DFT results

| Formula | Space group | Case | Functional | Result | experiment |
|---|---|---|---|---|---|
| Al7P2As3Bi2 | #160 | +1.6% biaxial strain in the (0001) plane | SG4 | density of states within about 0.4 eV of the Fermi level 0.091 states/eV per atom; energy relative to the unstrained cell 4.708 meV/atom; mean in-plane stress, positive in tension 1.970 GPa | - |
| intermetallic Ti4Ru2NiAl9 | #99 | +3% uniaxial strain along [001], other dimensions held | DFT-r2SCAN | density of states within about 0.4 eV of the Fermi level 0.654 states/eV per atom; energy relative to the unstrained cell 7.636 meV/atom; uniaxial stress, positive in tension 5.556 GPa | - |
| molybdenum titanium platinum selenide Mo2TiPtSe8 | #10 | at 2 GPa | vdW-DF2 | density of states within about 0.4 eV of the Fermi level 0.659 states/eV per atom | - |
| intermetallic MnSn2 | #140 | - | DFT-PBEsol | density of states within about 0.4 eV of the Fermi level 0.618 states/eV per atom; spin polarisation near the Fermi level -27.76 %; largest spin moment on one atom 2.172 μB; magnetocrystalline anisotropy (positive for an easy axis) -0.148 meV/atom; magnetocrystalline anisotropy per volume (positive for an easy axis) -1.264 MJ/m³; orbital moment of the most magnetic element 0.035 μB | ordered moment = 2.36 μB (CuAl2 (C16) type, for Mn, 77 K, neutron diffraction) |
| CaNbO2 | R-3m | - | DFT (LDA) | density of states within about 0.4 eV of the Fermi level 0.291 states/eV per atom | - |
| silver chromium oxide Ag2CrO2 | #164 | spins up-up-down | DFT-r2SCAN | density of states within about 0.4 eV of the Fermi level 0.493 states/eV per atom; spin polarisation near the Fermi level 20.61 %; largest spin moment on one atom 2.716 μB | - |
| copper zinc germanide Cu9Zn2Ge | #123 | - | WC | density of states within about 0.4 eV of the Fermi level 0.265 states/eV per atom | - |
| Zn2SbTi3O8 | #166 | -1% biaxial strain in the (10-10) plane | DFT-PBEsol | density of states within about 0.4 eV of the Fermi level 0.350 states/eV per atom; energy relative to the unstrained cell 1.899 meV/atom; mean in-plane stress, positive in tension -2.733 GPa | - |